DFT results

[vdW-DF-C09] cubic HfGe₂N₄ (Fd3̄m, cubic) (remark: doubtful: it includes the strain energy of another functional's geometry): energy of mixing from Ge3N4 and Hf3N4 in the Fd-3m structure = 138.1 meV/atom
[PET-OMat-S+D3(BJ) (machine-learned potential)] orthorhombic Hf₂GeN₄ (Imma, orthorhombic) (remark: doubtful: the cell and its end members may not have kept one structure): energy of mixing from Ge3N4 and Hf3N4 in the Fd-3m structure = 168.0 meV/atom